| formula | symmetry | case | theory | workfunction [eV] |
|---|---|---|---|---|
| Li2ScAg2 | C2/m | (110) surface, 10.4 Å film | GGA-PBE | 2.8 |